With r²SCAN ΔSCF, we obtain for a Ga atom (with a share of the trapped electrons; neighbours O at 1.86, 1.94 and 2.00 Å; nearest metal Ga at 2.49 Å; 2.25 Å from the defect) at an O vacancy (charge 0; the missing O was bonded to 3 Ga; nearest metals Ga at 2.2 Å, Ga at 2.3 Å, Ga at 2.3 Å, Zn at 2.8 Å and Ga at 3.1 Å) in amorphous In-Ga-Zn-O (In:Ga:Zn = 1:4:1) (remark: not checked against measurements; a learned potential made the glass; includes a lasting rearrangement of the glass) a core-level Ga 2p binding-energy shift (relative to its element's mean in the defect-free film) of -0.38 eV.

With LAK ΔSCF on r²SCAN geometries, we obtain for a Ga atom (with a share of the trapped electrons; neighbours O at 1.87, 1.91 and 1.91 Å; nearest metal Ga at 2.49 Å; 1.65 Å from the defect) at an O vacancy holding one H (charge -1; as H on metal; the missing O was bonded to 3 Ga; nearest metals Ga at 1.4 Å, Ga at 1.7 Å, Ga at 2.1 Å, Ga at 3.1 Å and Ga at 3.5 Å) in amorphous Ga2O3 (remark: not checked against measurements; a learned potential made the glass; metals trap two of the electrons; without the cell's charged background, about 0.2 eV higher per unit of positive charge) a core-level Ga 2p binding-energy shift (relative to its element's mean in the defect-free film) of -0.73 eV.

Calculations on a Ga atom (bonded to 3 O at 2.00 to 2.21 Å; 1.8 Å from the defect's centre; 0.9 Å into the amorphous Al2O3 from the interface) at an O vacancy (charge 0; 1.9 Å into the amorphous Al2O3 from the interface) in a stack of amorphous Al2O3/amorphous InGa3Zn2O8 heterostructure with PBEsol ΔSCF on HSE06 geometries (remark: atoms' shifts narrowly missed their lab check; one small model of the interface) yield a core-level Ga 2p binding-energy shift (relative to the same atom without the defect) of -0.76 eV, an initial-state part of the Ga 2p shift (relative to the same atom without the defect) of -0.15 eV and a final-state (screening) part of the Ga 2p shift (relative to the same atom without the defect) of -0.61 eV.

With r²SCAN ΔSCF, we obtain for a Ga atom (neighbours O at 1.83, 1.85 and 1.87 Å; H at 1.63 Å; nearest metal Zn at 2.97 Å; 1.63 Å from the defect) at an O vacancy holding two H (charge 0; as two H on metals; the missing O was bonded to 1 In, 1 Ga and 2 Zn; nearest metals Ga at 1.8 Å, Zn at 2.1 Å, In at 2.4 Å, Zn at 2.6 Å and Ga at 3.3 Å) in amorphous In-Ga-Zn-O (In:Ga:Zn = 1:1:4) (remark: not checked against measurements; a learned potential made the glass) a core-level Ga 2p binding-energy shift (relative to its element's mean in the defect-free film) of 0.32 eV.

With r²SCAN ΔSCF, we obtain for a Ga atom (neighbours O at 1.83, 1.90, 2.12 and 2.23 Å; H at 1.58 Å; nearest metal Ga at 2.86 Å; 1.58 Å from the defect) at an O vacancy holding one H (charge +1; as H on metal; the missing O was bonded to 3 Ga; nearest metals Ga at 2.0 Å, Ga at 2.1 Å, Ga at 2.2 Å, In at 3.5 Å and In at 3.7 Å) in amorphous In-Ga oxide (In:Ga = 1:5) (remark: not checked against measurements; a learned potential made the glass; without the cell's charged background, about 0.2 eV higher per unit of positive charge) a core-level Ga 2p binding-energy shift (relative to its element's mean in the defect-free film) of 0.15 eV.

With LAK ΔSCF on r²SCAN geometries, we obtain for a Ga atom (with a share of the trapped electrons; neighbours O at 1.83, 1.90 and 1.91 Å; nearest metal Ga at 2.43 Å; 1.72 Å from the defect) at an O vacancy (charge 0; the missing O was bonded to 2 Ga and 1 Zn; nearest metals Ga at 1.2 Å, Ga at 1.7 Å, Zn at 2.7 Å, Ga at 3.1 Å and Zn at 3.3 Å) in a-Ga-Zn-O (cation ratio Ga:Zn = 1:1) (remark: not checked against measurements; a learned potential made the glass) a core-level Ga 2p binding-energy shift (relative to its element's mean in the defect-free film) of -0.33 eV.

Calculations on the metal atom (of those within 4 Å) whose 1s level changes most at interstitial H (charge +1) in amorphous InGaZnO4 with r²SCAN ΔSCF (remark: not checked against measurements; a learned potential made the glass; without the cell's charged background, about 0.2 eV higher per unit of positive charge; some sites include a lasting rearrangement of the glass) yield a core-level Ga 2p binding-energy shift (relative to its element's mean in the defect-free film, mean over 26 sites where that is Ga) of 0.28 eV, a core-level Ga 2p binding-energy shift (relative to its element's mean in the defect-free film, lowest of 26 sites where that is Ga) of -0.17 eV, a core-level Ga 2p binding-energy shift (relative to its element's mean in the defect-free film, highest of 26 sites where that is Ga) of 0.65 eV, a core-level Ga 2p binding-energy shift (relative to its element's mean in the defect-free film, mean over the 18 sites where it's bonded to 4 O) of 0.32 eV and a core-level In 3d binding-energy shift (relative to its element's mean in the defect-free film, mean over 13 sites where that is In) of 0.11 eV.

Calculations on a Ga atom (bonded to 1 H at 1.80 Å and 4 N at 1.98 to 2.03 Å; bonded to the added H; 4.0 Å into the GaN from the interface at the N face (000-1) of GaN) at interstitial H (charge -1; 4.7 Å into the GaN from the interface at the N face (000-1) of GaN) in a stack of GaN/Si3N4 heterostructure formed on the polar surfaces of GaN with r²SCAN ΔSCF on HSE06 geometries (remark: atoms' shifts narrowly missed their lab check; one small model of the interface) yield a core-level Ga 2p binding-energy shift (relative to the mean line inside the GaN without the defect) of -0.61 eV.